1. NO adsorbate on the clean (0001) surface of ruthenium, associative (non-dissociative) adsorption at 0.99 nm⁻²: RPBE shortest bond from adsorbate N to surface Ru 2.06 Å